Computed values

crystal, space group, method, electronic density of states near the Fermi level (within about 0.2 eV) [states/eV per atom], mean carrier speed at the Fermi energy [10⁵ m/s], degree of spin polarisation around EF [%], largest local spin magnetic moment μ_spin [μ_B]
Mn2MoN, "P-6m2, #187", BLYP, 1.106, 2.412, -16.11, 0.614